Computed values

| compound | symmetry | case | theory | remark | result |
|---|---|---|---|---|---|
| HfO2 | No. 29 | Ti_Hf defect, lowest-energy configuration for each charge state | DFT (r2SCAN) | not checked against measurements | relaxation volume (charge -2, Fermi level at the valence band top) 3.6 Å³; relaxation volume (charge -2, Fermi level at the conduction band bottom) 0.0 Å³ |
| B1 MgO | - | H_i defect, most stable configuration on the diffusion path | DFT-PBEsol | not checked against measurements | relaxation volume (charge -1, Fermi level at the valence band top) 11.3 Å³; relaxation volume (charge -1, Fermi level at the conduction band bottom) 1.5 Å³ |
| wurtzite AlN | No. 186 | (O_N + B_Al) complex, lowest-energy configuration for each charge state | DD-r2SCAN | not checked against measurements | relaxation volume (charge 0) -5.6 Å³; slope of the formation energy with tensile biaxial strain in the (001) plane (charge 0) 97 meV/%; slope of the formation energy with tensile strain under uniaxial stress along [100] (charge 0, minimum over orientations) -7 meV/%; slope of the formation energy with tensile strain under uniaxial stress along [100] (charge 0, maximum over orientations) 117 meV/% |
| corundum (Al2O3) | - | (C_Al + C_Al) complex, lowest-energy configuration for each charge state | DFT (r2SCAN) | not checked against measurements | relaxation volume (charge +2, Fermi level at the valence band top) 2.7 Å³; relaxation volume (charge +2, Fermi level at the conduction band bottom) 18.6 Å³; slope of the formation energy with tensile biaxial strain in the (001) plane (charge +2, Fermi level at the valence band top) 312 meV/%; slope of the formation energy with tensile strain under uniaxial stress along [100] (charge +2, Fermi level at the valence band top, minimum over orientations) 63 meV/%; slope of the formation energy with tensile strain under uniaxial stress along [100] (charge +2, Fermi level at the valence band top, maximum over orientations) 145 meV/% |
| cubic Y2O3 | No. 206 | (v_O + Cl_O) complex, most stable configuration on the diffusion path | DFT (r2SCAN) | a rival form or path lies close; not checked against measurements | relaxation volume (charge +3, Fermi level at the valence band top) 14.0 Å³; relaxation volume (charge +3, Fermi level at the conduction band bottom) 27.0 Å³ |
| rock salt TiN | No. 225 | C_i defect, most stable configuration on the diffusion path | DFT (r2SCAN) | not checked against measurements | relaxation volume 11.3 Å³ |
| diamond cubic Si | Fd-3m | interstitial Mn, in its lowest form at each charge | DD-r2SCAN | - | relaxation volume (charge +2, Fermi level at the valence band top) 9.9 Å³; relaxation volume (charge +2, Fermi level at the conduction band bottom) 4.5 Å³; slope of the formation energy with tensile biaxial strain in the (001) plane (charge +2, Fermi level at the valence band top) -78 meV/%; slope of the formation energy with tensile strain under uniaxial stress along [110] (charge +2, Fermi level at the valence band top) -36 meV/% |
| baddeleyite (ZrO2) | - | Si_i defect, most stable configuration on the diffusion path | hybrid DFT (HSE06) | not checked against measurements | relaxation volume (charge +4, Fermi level at the valence band top) 10.5 Å³; relaxation volume (charge +4, Fermi level at the conduction band bottom) 8.2 Å³ |